DFT results

r²SCAN ΔSCF on r²SCAN+rVV10 geometries predicts that a C atom (in C2H6In; bonded to 3 H and In; one of 2 alike) of the adsorbed product of the step O-H* + InMe3 → O-InMe2* + CH4 on hydroxylated m-HfO<sub>2</sub>(-111) with terminal and bridging OH coverages of 2.3 and 2.3 nm⁻² (coverage 0.76 × 10¹⁴ cm⁻²) (remark: not checked against measurements; the product may have lower forms) has a core-level C 1s binding-energy shift (relative to C bonded to 3 H and In in gaseous InMe3) of -0.50 eV, an initial-state part of the C 1s shift (relative to C bonded to 3 H and In in gaseous InMe3) of 0.46 eV and a final-state (screening) part of the C 1s shift (relative to C bonded to 3 H and In in gaseous InMe3) of -0.96 eV.
r²SCAN ΔSCF on r²SCAN+rVV10 geometries predicts that a C atom (in C6H10; bonded to 3 H and C; one of 2 alike) of reacted 3-hexyne (turned into C7H13 (with CH3 from the slab, on Si)) on a-SiO<sub>2</sub> capped with 2.1 trimethylsiloxy and 2.1 OH groups per nm² (coverage 0.69 × 10¹⁴ cm⁻²) (remark: not checked against measurements; one small patch, and a learned potential made the glass; the surface is metastable, as it has a lower form; other products may be lower) has a core-level C 1s binding-energy shift (relative to C bonded to 3 H and C in gaseous hexyne) of -1.06 eV, an initial-state part of the C 1s shift (relative to C bonded to 3 H and C in gaseous hexyne) of -0.24 eV and a final-state (screening) part of the C 1s shift (relative to C bonded to 3 H and C in gaseous hexyne) of -0.82 eV.
HSE06 ΔSCF on r²SCAN+rVV10 geometries predicts that a C atom (bonded to O and S, and to O of the surface) of intact adsorbed COS on bare, unpassivated (0001) surface of the α polymorph of Al<sub>2</sub>O<sub>3</sub> (coverage 0.73 × 10¹⁴ cm⁻²) (remark: not checked against measurements; less sure, as electrons probably drifted into a level that the hole pulls down) has a core-level C 1s binding-energy shift (relative to C bonded to O and S in gaseous COS) of -0.84 eV.